{"formula": "t-Hf0.5Zr0.5O2 (100) slab in vacuum (P42/nmc, 8 cation layers)", "case": "indices defined for lattice constants 3.6, 3.6, 5.2 Å, hafnium and zirconium occupying alternate planes, double-sided adsorption with 4 H2O per side in a 37 Å² cell", "xc": "r2SCAN+rVV10", "remark": "not checked against measurements", "mean Bader charge of H2O bound to no cations (at the surface) [e]": 0.00}